Substitutional Ga on the Si site (Ga_Si) in beta-Si3N4 [P6_3/m] was studied in DD-RSH-CAM (remark: a further charge may be stable; this method missed its lab check), where its highest stable charge state equals 0.00 e and its lower limit of the stable charge states equals -1 e.

Within PBEsol, Pd impurity at the Σ5 (210)[001] symmetric tilt grain boundary in face-centered cubic Cu (solute coverage of one atom per 0.86 nm²) (remark: only its sign in r2SCAN was checked against measurements) is found to have an effect of solute on work of separation, per solute atom, Rice-Wang (positive = cohesion-enhancing, negative = embrittling), ground-state solute site on either fracture surface of 0.26 eV.

An In atom (bonded to 6 O; 3.84 Å from the defect) at an O vacancy (charge 0; the missing O was bonded to 3 In and 1 Ga; nearest metals Ga at 1.8 Å, In at 2.0 Å, In at 2.4 Å, In at 2.5 Å and Ga at 3.5 Å) in amorphous InGaZnO_x (In/Ga/Zn molar ratio 2/1/2) was studied in r²SCAN (remark: such values missed their lab check, which had only other elements; a learned potential made the glass), where its ¹¹⁵In nuclear quadrupole coupling constant (C_Q) equals -207 MHz and its EFG tensor asymmetry equals 0.80.

Within r²SCAN+rVV10, the etch step (*Ge)3GeCl + NH3(g) → (*Ge)3Ge(NH2) + HCl(g) (NH3 replacing Cl) on Cl-terminated Ge(111) (one Cl per surface Ge atom) (cell area 1.25 nm²) (remark: its k-points omit Γ, so the gap may be too wide) is found to have a highest occupied orbital energy of the initial slab on the absolute vacuum scale of -6.27 eV and a slab LUMO energy vs. vacuum before the reaction step of -4.91 eV.

Within HSE06 on r²SCAN geometries, an O atom (bonded to 1 In, 1 Ga and 2 Zn; 2.63 Å from the defect) at interstitial H (charge -1; as H on metal; nearest metals In at 1.9 Å, In at 2.0 Å, In at 2.2 Å, Zn at 2.9 Å and Ga at 3.2 Å) in amorphous InGaZnO_x (In/Ga/Zn molar ratio 2/2/1) (remark: such values missed their lab check; a learned potential made the glass; usually not the lowest form at this charge) is found to have a ¹⁷O quadrupolar coupling constant C_Q of -3.05 MHz.

wurtzite GaN doped with 8.33% Lu on the cation sites ((0001) film, 0% epitaxial strain, one Ga44Lu4N48 SQS supercell) was studied in HSE06 on r²SCAN+rVV10 geometries (remark: this method missed its lab check), where its calculated bandgap energy (counting any defect levels) equals 3.27 eV.

Within rev-vdW-DF2, the reaction CH3C(CH)CH* → CH3C(C)CH* + H* on N-terminated ε-TaN(10-11) (remark: not checked against measurements) is found to have a reaction energy at infinite separation of the adsorbed species of -0.15 eV.

The reaction NH3 → NH2* + H* (dissociative adsorption) on bare α-Al2O3 surface with (0001) orientation (1.37 nm² supercell) was studied in r²SCAN+rVV10, where its H–O distance for the bond formed in the reaction, in the product equals 0.97 Å and its N–Al distance for the bond formed in the reaction, in the product equals 1.81 Å.

the reaction SiH3SiH2* → SiH3* + SiH2* on Si/Ti-terminated C54-TiSi2(131) (axes a < b < c) was studied in harmonic transition-state theory on r²SCAN+rVV10//rev-vdW-DF2 (remark: the same calculation in rev-vdW-DF2 missed its lab check on barriers; an adsorbate has partly split), where its log10(k_1/s⁻¹), forward step, T = 200 °C equals 12.0, its log10(k_1/s⁻¹), forward step, T = 300 °C equals 12.1 and its log10(k_1/s⁻¹), forward step, T = 400 °C equals 12.2.

the reaction Ta((CH3)3CN)(N(CH3)2)3(g) + 2 SiHCl3(g) → TaSi2(s) + CH3C(CH2)CH3(g) + 2 CH3NCH2(g) + 2 HCN(g) + 3/2 H2(g) + 6 HCl(g) was studied in r²SCAN+rVV10//rev-vdW-DF2 (remark: this method missed its lab check, putting depositions too far uphill), where its E_elec(products) − E_elec(reactants) equals 12.24 eV, its free energy change of the reaction at 200 °C, 1 bar of each gas equals 4.65 eV, its free energy change of the reaction at 300 °C, 1 bar of each gas equals 3.30 eV and its free energy change of the reaction at 400 °C, 1 bar of each gas equals 1.95 eV.

polar orthorhombic (Pca21) ZrO2 with Ge on 3.12% of the cation sites (stress-free, one quasi-random Zr31GeO64 cell, uniform polarization reversal with oxygen crossing the cation planes, through Pbcm) was studied in r²SCAN (remark: not checked against measurements), where its polarisation switching barrier equals 149.5 meV per formula unit, its energy difference between the reversed and initial states at fixed dopant positions equals 0.1 meV per formula unit and its spontaneous polarization P_s (half the switched charge along c) equals 72.8 μC/cm2.

Al(CH3CH(CH2)CH3)2(acac)* → Al(CH3CH(CH2)CH3)2* + acac* on the Al/Rh-terminated RhAl(110) surface (acac: acetylacetonate) was studied in RPBE//rev-vdW-DF2 (remark: this method puts whole depositions too far uphill), where its reaction energy at infinite separation of the adsorbed species equals 0.30 eV.

A Zn atom (bonded to 4 O; 3.12 Å from the defect) at an O vacancy holding one H (charge +1; as H on metal; the missing O was bonded to 2 In and 2 Zn; nearest metals In at 2.1 Å, Zn at 2.2 Å, In at 2.5 Å, Zn at 2.7 Å and Zn at 2.7 Å) in amorphous In-Zn-O with In:Zn = 1:3 was studied in HSE06 on r²SCAN geometries (remark: such values missed their lab check; a learned potential made the glass; the sign means little, as η is near 1), where its zinc-67 quadrupolar coupling C_Q equals 19.6 MHz.

Within PBE0-D3(BJ), the gas-phase reaction Pd(allyl)2 → Pd(allyl) + allyl (remark: not checked against measurements) is found to have a reaction enthalpy for bond cleavage at 298 K of 288.9 kJ mol⁻¹ and a reaction entropy at 298 K and 1 bar of 208 J/(mol K).

An O atom (bonded to 4 Zn at 1.92 to 1.99 Å) in amorphous In-Zn-O with In:Zn = 1:1 (defect-free, melt-quenched sample 4) was studied in r²SCAN with semicore states (remark: such values missed their lab check; a learned potential made the glass), where its ¹⁷O quadrupolar coupling constant C_Q equals -1.11 MHz.

A C–Sb defect pair (C_i–Sb_Si) in diamond cubic Si [Fd-3m] (0 charge state, S = 1/2, symmetry close to Cs) was studied in HSE06, where its net unpaired spin on all carbon atoms combined equals 0.01 electrons, its net unpaired spin on all antimony atoms combined equals 0.04 electrons and its net unpaired spin on all silicon atoms combined equals 0.95 electrons.